glassy InGaZnO4, O atom (bonded to 3 In at 2.08 to 2.14 Å), defect-free, melt-quenched sample 4 | r2SCAN with semicore states (remark: such values missed their lab check; a learned potential made the glass) | ¹⁷O quadrupole coupling C_Q (eQV_zz/h) 4.60 MHz
vacancy of W beside O on Se's site in free-standing monolayer 2H-WSe2 | HSE06 hybrid DFT (remark: a charge is only barely stable; such values missed their lab check) | (+1/0) CTL above the VBM 0.06 eV | (+1/0) CTL below the CBM 2.02 eV | ε(+1/0) − E_vac -5.42 eV | (-1/-2) CTL above the VBM 2.03 eV | (-1/-2) CTL below the CBM 0.04 eV | ε(-1/-2) − E_vac -3.44 eV
amorphous SiO2 with 4.1 OH per nm², reaction O-H* + MoOF4 → O-MoF4(OH)*, 1.45 nm² cell, gas at 10 Pa | transition-state theory on HSE06-D3(BJ)//r2SCAN+rVV10 (remark: r2SCAN+rVV10 missed its lab check on sticking probabilities; one patch of a glass that a learned potential made; the slab has a lower form; with estimated vibrations) | log k (base 10, k in s⁻¹) for the surface reaction from the adsorbed state at 250 °C 5.6
pristine Ru(0001), tricarbonyl(2,3-dimethylbutadiene)ruthenium adsorbed on a full inhibitor layer of 3-hexyne (bound by hexyne → C6H9* + ½ H2; 3.2 per nm²), less one molecule per cell,, surface cell area 1.57 nm², p = 10 Pa | transition-state theory on rev-vdW-DF2//r2SCAN+rVV10 (remark: not checked against measurements; the adsorbed precursor has a lower state, perhaps behind a barrier; with estimated vibrations) | log10 θ_eq of the intact molecule at 250 °C, neglecting reactions -11.0
amorphous HfO2 with 6.7 OH per 100 Å² of surface, reaction [C4H9O3P]H* + MoO2Cl2 → [C4H9O3P]MoO2Cl* + HCl at a full inhibitor layer of butylphosphonic acid (bound by BuPO3H2 + OH* → PC4H10O3* + H2O; 3.3 per nm²), surface cell area 1.19 nm² | r2SCAN+rVV10 (remark: not checked against measurements; one patch of a glass that a learned potential made) | adsorbed-product state energy with respect to the isolated reactants -0.32 eV
Si, Zn_Si–Zn_Si pair, charge +1, spin 1/2, about C2h symmetry, nucleus: Si with 4 Si at 2.35 to 2.36 Å, 3.79 Å from the atom with the most spin, mean of 4 alike | r2SCAN on HSE06 geometries (remark: probably depends on the cell's size; sensitive to the k-mesh; the isotropic part lacks core polarization) | isotropic part of the ²⁹Si hyperfine tensor -5.77 MHz | axial spin-dipolar term b of the ²⁹Si A-tensor (A∥ = a_iso + 2b) -2.71 MHz